Calculated properties

| Crystal | System | Theory | Remark | Result |
|---|---|---|---|---|
| SiO2 on the polar faces of 4H-SiC | Si atom (bonded to 3 C at 1.84 to 1.85 Å and 1 F at 1.84 Å; bonded to the added F; 0.9 Å into the 4H-SiC from the interface at the Si face (0001) of 4H-SiC) at an O vacancy with added F (charge +1; 0.9 Å into the amorphous SiO2 from the interface at the Si face (0001) of 4H-SiC) in a stack | HSE06 ΔSCF | atoms' shifts narrowly missed their lab check; one small model of the interface; the frozen core made Si's shifts 12% too large in test molecules | Si 2p XPS chemical shift from the mean binding energy in the defect-free 4H-SiC interior 1.97 eV |
| zircon-type HfSiO₄ | P_Si, charge -1, atom: Si with 4 O at 1.67 to 1.71 Å and 1 P at 2.31 Å, 2.3 Å from the defect | r2SCAN ΔSCF | such values missed their lab check; the frozen core may make Si's shifts 10 to 20% too large | Si 2p binding energy shift with respect to the pristine bulk -0.61 eV; initial-state Si 2p binding-energy shift with respect to the pristine crystal -0.28 eV; final-state contribution to the Si 2p core-level shift relative to the perfect crystal -0.33 eV |
| Si₀.₇₅Ge₀.₂₅(001)/SiO₂ heterostructure with the Si₀.₇₅Ge₀.₂₅ epitaxially strained to Si | Si atom (bonded to 1 H at 1.48 Å, 2 O at 1.63 to 1.64 Å and 1 Si at 2.36 Å; bonded to the added H; 0.1 Å into the Si0.75Ge0.25 from the interface) at interstitial H (charge 0; spin moment 1 μB; 0.9 Å into the amorphous SiO2 from the interface) in a stack | HSE06 ΔSCF | atoms' shifts narrowly missed their lab check; one small model of the interface; the alloy is an ordered stand-in; the mean of any spin-split line; the frozen core made Si's shifts 12% too large in test molecules | Si 2p BE shift vs. the same atom without the defect 0.21 eV |